Formula, Space group, System, Functional, Average DOS within approximately ±0.4 eV of the Fermi level [states/eV per atom]
Ti2GaC MAX phase, P63/mmc, "Pt substituting for Ti, 1 in 16", PBEsol, 0.451
W3AlO8, P-1, "S substituting for O (site 2 of 8), 1 in 32", PBEsol, 0.308